Within r²SCAN+rVV10, averaged at 300 K, Ga<sub>2</sub>GeSe<sub>2</sub> (space group P3m1) is found to have an average hole effective mass of 0.42 m₀. BiOAt (space group P4/nmm) was studied in r²SCAN+rVV10, averaged at 300 K, where its average hole effective mass equals 0.53 m₀. Within a calculation of effective masses (r²SCAN on HSE06's structure, without spin-orbit coupling), NaMgSb (space group P4/nmm) is found to have an average hole effective mass of 0.49 m₀, a m*<sub>DOS</sub>,e of 1.10 m₀, an electron effective mass in the lightest direction of 0.39 m₀, an electron effective mass in the heaviest direction of 0.50 m₀, a CB to CB+1 separation ΔE at the CBM k-point of 0.25 eV and a hole DOS mass of 2.70 m₀. Y<sub>2</sub>GeI<sub>2</sub> (space group R-3m) was studied in r²SCAN+rVV10, averaged at 300 K, where its average hole effective mass equals 0.92 m₀. Within r²SCAN, averaged at 300 K, LiNbO3-type magnesium metastannate is found to have an average hole effective mass of 2.99 m₀. Within r²SCAN+rVV10, averaged at 300 K, plumbous bromide (space group Pnnm) is found to have an average hole effective mass of 1.02 m₀. Within r²SCAN+rVV10, averaged at 300 K, FeNaSe<sub>2</sub> (space group I-42d) is found to have an average hole effective mass of 1.20 m₀. Within r²SCAN, averaged at 300 K, TlCrGeS4 (space group P2/m) is found to have an average hole effective mass of 0.67 m₀. GePS (space group C2) was studied in r²SCAN+rVV10, averaged at 300 K, where its average hole effective mass equals 1.94 m₀. CdGeSiO<sub>5</sub> (space group C2/c) was studied in a calculation of effective masses (r²SCAN on HSE06's structure, without spin-orbit coupling), where its average hole effective mass equals 3.83 m₀, its m*<sub>DOS</sub>,e equals 0.33 m₀, its electron effective mass in the lightest direction equals 0.29 m₀, its electron effective mass in the heaviest direction equals 0.38 m₀, its CB to CB+1 separation ΔE at the CBM k-point equals 3.14 eV and its hole DOS mass equals 7.38 m₀. Within r²SCAN+rVV10, averaged at 300 K, Sn<sub>2</sub>Rb<sub>2</sub>O<sub>3</sub> (space group Pm-3m) is found to have an average hole effective mass of 0.56 m₀. BeGeO3 (space group C2/m) was studied in r²SCAN, averaged at 300 K, where its average hole effective mass equals 2.23 m₀.